{"formula": "Sn_Ga near the a-HfO₂/a-InGaZnO₄ interface", "case": "at a depth of 6.2 Å in amorphous InGaZnO₄ from interface 1, 4-fold coordinated by O", "xc": "TASK", "remark": "one site in one model; shallow levels aren't counted", "stable charge state q for any EF in the a-InGaZnO₄ gap [e]": 1}